Computed values

Na₂PbRhF₈ (space group P2/m) by r2SCAN => magnetic moment per atom 0.08 μB per atom
niobium(V) oxynitride (NbON) (space group Fdd2) by r2SCAN => closest Nb–O contact distance 2.00 angstrom, closest Nb–N contact distance 2.05 angstrom
K₄MgCdSn₂ (space group P6̄m2) by HSE06 => computed E_g^SOC 0.10 eV
AgAl₃As₂Te₂ (space group P4̄m2) by r2SCAN+rVV10 shifted to the HSE06 gap => real part of the refractive index at 589 nm with the electric field perpendicular to c 3.10, real part of the refractive index for E ∥ c at 589 nm 3.15
SrCaRhSi (space group R3m) by r2SCAN+rVV10 => plasma frequency 4.38 eV, Fermi velocity v_F (rms) 5.27 ×10⁵ m/s, ρλ 14.4 ×10⁻¹⁶ Ω m², smallest principal plasma frequency 2.23 eV, plasma frequency along the direction where it is highest 5.13 eV, resistivity scaling figure of merit ρλ for the best axis 10.9 ×10⁻¹⁶ Ω m²
Fr₂NiBr₅ (space group I4mm) by r2SCAN+U+rVV10 => m_h (∥ ab) 1.5 m0, hole effective mass along c 6.7 m0
Rb₂TlCeCl₆ (space group P2₁/c) by r2SCAN+U => closest Ce–Cl contact distance 2.76 angstrom, closest Tl–Cl contact distance 3.15 angstrom, closest Rb–Cl contact distance 3.28 angstrom
Ag8SnTe6 (space group Pmn21) by r2SCAN+rVV10 => V_zz(Sn) 2.98 ×10²¹ V/m², asymmetry parameter of the electric field gradient at Sn 0.15
BaAgAu₂ (space group R3̄m) by r2SCAN => K_0 55 GPa
MgHf₂Zr₂ (space group Cmcm) by r2SCAN => average volume per atom 22.7 Å³ per atom
SrNi₄Al₈ (space group I4/mmm) by r2SCAN => 450 nm reflectance 55 %, 550 nm reflectance 48 %, 633 nm reflectance 46 %, 650 nm reflectance 47 %
SrPd₂In (space group R3̄m) by r2SCAN => magnitude of C_Q(Pd) 132 MHz, highest nuclear quadrupole resonance frequency of palladium 39.5 MHz, V_zz(In) 20.1 ×10²¹ V/m², asymmetry parameter of the electric field gradient at In 0.00, magnitude of C_Q(In) 374 MHz, highest nuclear quadrupole resonance frequency of indium 62.4 MHz
TlAuCl2 (space group R-3m) by r2SCAN+rVV10 => average volume per atom 31.5 Å³ per atom
CaMgCu (space group P21/c) by r2SCAN => mean Bader charge on calcium atoms 1.30 e, mean Bader charge on magnesium atoms 0.86 e, mean Bader charge on copper atoms -2.16 e
Nb5Ga2Sn (space group Fmmm) by r2SCAN => absorption cross section per unit volume of a small sphere in water from 400 to 700 nm 12 μm²/μm³, absorption cross section per unit volume of a small sphere in water from 700 to 1350 nm 4.6 μm²/μm³
barbosalite (Fe₃(PO₄)₂(OH)₂) by r2SCAN + SOC => MAE density 0.26 MJ/m³, magnetic anisotropy energy (MAE) 0.098 meV per magnetic atom
BaHoFe₂O₅ (space group Pmma) by r2SCAN+U => average Bader volume of Ba 22.1 Å³, average Bader volume of Ho 12.7 Å³, average Bader volume of Fe 9.2 Å³, average Bader volume of O 12.7 Å³
selenium monosulfide (SeS) (space group P2₁2₁2₁) by r2SCAN+rVV10 => per-atom electron population of the occupied Se(4p) states 3.9, barycentre of the filled part of the Se 4p band referenced to the valence band edge E_v -3.45 eV, per-atom electron population of the occupied S(3p) states 4.2, barycentre of the filled part of the S 3p band referenced to the valence band edge E_v -3.67 eV
HfTi₂Al (space group P4/mmm) by r2SCAN => ΔH_f -0.25 eV per atom
La₂CoO₅ (space group Pnma) by HSE06 => computed E_g^dir 0.24 eV
Cs2BeP2Se6 (space group C2/c) by r2SCAN+rVV10 => average Bader volume of Cs 37.5 Å³, average Bader volume of Be 2.5 Å³, average Bader volume of P 14.7 Å³, average Bader volume of Se 35.2 Å³
ordered BaSe₀.₇₅S₀.₂₅ (space group Cmmm) by r2SCAN+rVV10 => a-axis hole mass m_h,a 0.81 m0, hole effective mass along [010] 0.86 m0, hole effective mass along c 0.88 m0
Mn₂CoIr (space group I4̄m2) by r2SCAN => average interband dielectric loss factor ε″ over the 800–2500 nm band 36
Tl3Tb2DySe6 (space group C2/m) by r2SCAN+rVV10 => E(VB) − E(VB−1) 1.01 eV